Simulation summary

Formula, Symmetry, Case, Method, Remark, Result
W_Si close to the Si4O5N2–Si(001) interface, -, "interface 2, depth 1.4 Å into a-Si4O5N2, CN(N) = 1, CN(O) = 3", HSE, one site in one model; this method missed its lab check, transition level above valence band of Si (+1/0) 0.65 eV; transition level below conduction band of Si (+1/0) 0.48 eV; transition level above valence band of amorphous Si4O5N2 (+1/0) 2.91 eV; transition level below conduction band of amorphous Si4O5N2 (+1/0) 3.10 eV
"Re/o-HfO2/Re stack in short circuit ((111)-oriented Pca2_1 film, (0001)-oriented metal)", -, "6 cation layers, hexagonal close-packed Re strained into lattice match with the film, sharp-interface monodomain model, P relative to Fm-3m fluorite", LDA on r2SCAN+rVV10 geometries, the same calculation in r2SCAN+rVV10 missed its lab check; includes any change in the interface's bonding, change in the electron barrier on polarization switching (pointing away from the electrode minus toward it) -0.17 eV
silicon at the coincidence-site-lattice interface between copper (111) and tantalum-terminated rock-salt TaN(111), -, "substituting on the most compressed Cu site, one solute atom per 0.72 nm², matched at 13:9 surface cells, rotated by 13.9°, TaN strained by -2.3% and -2.3%", r²SCAN, "not checked against measurements; an idealized interface, with no sites tried inside the TaN; the partner has distorted", segregation energy from a substitutional site in bulk Cu (negative if bound) -0.58 eV
Ni2Si (dinickel silicide), "Pnma, No. 62", "Br bound to the Si vacancy, Br adjacent to 10 Ni", r²SCAN, -, Bader charge of Br -0.40 e; Bader volume of Br 15.4 Å³
reaction cyclo[C(CHCH2)CHCHCHCH]* → cyclo[C(CHCH)CHCHCHCH]* + H* on Al-terminated Ni2Al3(10-11), -, -, optB88-vdW//rev-vdW-DF2, not checked against measurements, reaction energy (each species adsorbed separately) 0.30 eV
ZnO (zinc monoxide), "P63mc, No. 186", "Zn-site Na at a full basal ⟨a⟩ screw dislocation, Burgers vector 1/3⟨11-20⟩, line along ⟨11-20⟩, core structure: shuffle set, in the middle of a six-membered ring, one defect per 12.9 Å of line", HSE06 on r2SCAN geometries, not checked against measurements, "most stable charge state (at the core, Fermi level at mid-gap) -1 e; most stable charge state (in the bulk, Fermi level at mid-gap) -1 e"
vacuum-separated HfO2 (101) slab containing 6 cation planes and constructed from the tetragonal structure (space group P42/nmc), -, "indexed on a 3.6 × 3.6 × 5.2 Å cell, with 2 H2O taken up on each face, doped with 1 Si for Hf per 45 Å² cell, dopants in the second cation layer at the face with the lower vacuum level before doping", LDA on r2SCAN+rVV10 geometries, not checked against measurements, solution energy (taking up α-cristobalite and giving off monoclinic HfO2) 0.419 eV per Si
the gas-phase protolysis Ti(CH3)Cl3 + H2O2 → Ti(CH3)(OOH)Cl2 + HCl, -, -, r2SCAN-D4//ωB97X-D3(BJ), the same calculation in ωB97M-V missed its lab check on activation energies, "activation enthalpy at 298 K (from separated reactants, singlet path) 3.5 kJ/mol"